Calculated properties

KBaMnO4 (space group Pnma) / r²SCAN+U / high-frequency edge of the phonon DOS: 871 1/cm / frequency of the uppermost LO branch as q → 0: 863 1/cm / average phonon wavenumber: 301 1/cm / Debye temperature θD from the average phonon frequency: 577 K / largest phonon band gap: 386 1/cm / ZPVE: 55.9 meV/atom
MgB2O4 (space group Pbcn) / r2SCAN meta-GGA / high-frequency edge of the phonon DOS: 1595 1/cm / average phonon wavenumber: 615 1/cm / Debye temperature θD from the average phonon frequency: 1180 K / largest phonon band gap: 61 1/cm / ZPVE: 114.4 meV/atom / constant-volume specific heat (Cv, 298 K): 0.902 J/(g K)
In3ZrF7 (space group P1) / r²SCAN+rVV10 / high-frequency edge of the phonon DOS: 568 1/cm / frequency of the uppermost LO branch as q → 0: 566 1/cm / average phonon wavenumber: 190 1/cm / Debye temperature θD from the average phonon frequency: 364 K / largest phonon band gap: 98 1/cm / ZPVE: 35.3 meV/atom
C12H10Li2O6 (space group C2/c) / r²SCAN+rVV10 / high-frequency edge of the phonon DOS: 3592 1/cm / frequency of the uppermost LO branch as q → 0: 3590 1/cm / average phonon wavenumber: 1028 1/cm / Debye temperature θD from the average phonon frequency: 1973 K / largest phonon band gap: 1479 1/cm / ZPVE: 191.3 meV/atom